Simulation summary

dried amorphous SiO2 slab with a free OH coverage of 1.4 per nm² and strained Si exposed at the surface, band of the Si-O stretch of O bonded to Hf and Si (mixed with the Hf-O stretch of O bonded to Hf and Si; one mode per cell) at the reacting site after the step O-H* + HfCl4 → O-HfCl3* + HCl, simulation cell of 1.5 nm² / PBEsol (remark: not checked against measurements; one small patch, and a learned potential made the glass; the product may have lower forms) / infrared intensity I_⊥ (per cell, field perpendicular to the surface plane) 180 km/mol
clean Si(111)-2×2 with adatoms, band of the twist of SiH2 bonded to Cl and Si (one mode per cell) at the reacting site after the step SiH2Cl2(g) → SiH2Cl* + Cl* (at an adatom and the nearest rest atom (bare Si and bare Si)), simulation cell of 1.5 nm² / PBEsol (remark: not checked against measurements; the product may have lower forms; rough, from few k-points) / infrared band strength per cell, summed over the two in-plane axes 11 km/mol